Sr4CaO5 (I4/m) / rigid-ion Morse (force field) / bulk modulus 82 GPa
titanium nickel germanide TiNi6Ge6 (P6/mmm, no. 191) / MACE-MPA-0 (machine-learned potential) / bulk modulus 159 GPa